With r2SCAN meta-GGA, we obtain for ZrVNb2N4 in Pmm2 (at the lattice parameters of ZrTaNb2N4) a mean distance to the nearest neighbour of 2.200 Å and a mean distance from the V site to its 6 nearest neighbours of 2.192 Å.

With r2SCAN meta-GGA, we obtain for MnCrB2 in Amm2 (on the lattice of WCrB2) a mean distance to the nearest neighbour of 2.027 Å and a mean distance from the Mn site to its 7 nearest neighbours of 2.280 Å.